Calculated properties

Formula & Case & Method & Remark & Result \\
\hline
W on Ga's site with added H near the interface of amorphous HfO2 on amorphous InGa3Zn2O8 & 1.5 Å into the amorphous InGa3Zn2O8 from interface 1 & HSE06 & one site in one model & net spin moment (charge state +2) 0.00 μB \\
the gas-phase dissociation C2F5I → CF2I + CF3 & parent molecule: pentafluoroiodoethane & r2SCAN-D4//ωB97X-D3(BJ) & not checked against measurements & bond dissociation energy at 0 K 3.50 eV \\